DFT results

ordered ZnSe0.25S0.75 in P-43m, no. 215, rhenium dopant on a zinc site (Re_Zn), ordered alloy by DD-RSH-CAM => nearest-neighbour Re–S distance, charge state +3 2.22 Å, distance of the Re atom from the lattice site, charge +3 0.03 Å, nearest-neighbour Re–S distance, charge state +2 2.25 Å, distance of the Re atom from the lattice site, charge +2 0.04 Å, nearest-neighbour Re–S distance, charge state +1 2.28 Å, distance of the Re atom from the lattice site, charge +1 0.02 Å